First-principles data

| compound | system | method | remark | electric field across the film thickness (negative when opposing the polarisation) [MV/cm] |
|---|---|---|---|---|
| short-circuited Ag(111)/wurtzite AlN(0001)/Ag(111) capacitor | 8-cation-plane slab, fcc Ag epitaxially strained to the slab, atomically abrupt contacts, no domain walls | RPBE on r2SCAN+rVV10 geometries | not checked against measurements; the electrode is strained by up to 5.3%; an electrode reconstructed | -6.9 |